Calculated properties

r2SCAN gives Ag1 In3 Sr2 Zn4 (P-4m2) a spectral extent of optical hyperbolicity of 0.00 eV and an average interband contribution to Im(ε) in the 800–2500 nm range of 32.
r2SCAN gives ordered Hf0.7Zr0.3 (Immm) a spectral extent of optical hyperbolicity of 0.00 eV and an average interband contribution to Im(ε) in the 800–2500 nm range of 38.
r2SCAN+rVV10 predicts that Sr3Sb2O (Cmcm) has a spectral extent of optical hyperbolicity of 2.14 eV and an average interband contribution to Im(ε) in the 800–2500 nm range of 1.7.
r2SCAN gives Hf2Ni4ZnIn (P-3m1) a spectral extent of optical hyperbolicity of 0.00 eV and an average interband contribution to Im(ε) in the 800–2500 nm range of 27.